Simulation summary

SrZrSi2O7 (C2) / r2SCAN / mean distance from the Si site to its 4 nearest neighbours 1.634 Å